Simulation summary

The (11-20) surface plane of Zn2STe in R3m (film 6.1 angstroms in thickness) was studied in HSE06@PBE, where its calculated band gap equals 2.69 eV. Experimentally, bulk ZnS0.5Te0.5 (alloy) has a band gap of 2.36 eV.

Cl incorporated on the P sublattice (6-fold site) in monoclinic WP2 (1-in-24 replacement) was studied in DFT-PBEsol, where its ΔE_sub equals 2.48 eV.

Within DFT-PBEsol, the (001) surface of CaGeO3 in C2/c (10.7 Å film) is found to have an IP of 5.85 eV.

Within DFT-PBEsol, a neutral Sr interstitial in Cs2SrMnBr6 in P-3m1 (30-atom cell) is found to have a total spin moment m_s of the cell of 13 μB and a maximum spin magnetic moment on a single atom of 4.239 μB.